Q: What does rev-vdW-DF2 give for SiH2OC(CH3)(CHC(CH3)(O)) adsorbed on Sc/Si-terminated ScSi(010) (axes c < a < b) (remark: the program warned about an electronic state)?
A: The adsorbate O–Si bond length is 1.77 angstrom and the largest Si-H bond length inside the adsorbate is 1.60 angstrom.

Q: What does rev-vdW-DF2 give for SiOC(CH3)(CHC(CH3)(O)) adsorbed on Si-terminated MnP-type RhSi(011) (axes b < a < c)?
A: The adsorbate O–Si bond length is 1.64 angstrom.

Task: estimate the rev-vdW-DF2 result for the SiH2OC(CH3)(CHC(CH3)(O)) adsorbate on the Si-terminated IrSi(011) slab (bulk lattice constants b < a < c) (remark: some starts fell apart, so it may be short-lived).
Answer: adsorbate O–Si bond length 1.65 angstrom and largest Si-H bond length inside the adsorbate 1.85 angstrom

Task: estimate the rev-vdW-DF2 result for SiCl2OC(CH3)(CHC(CH3)(O)) adsorbed on Ni/Si-terminated NiSi(010) (axes b < a < c).
Answer: adsorbate O–Si bond length 1.66 angstrom and largest Si-Cl bond length inside the adsorbate 2.11 angstrom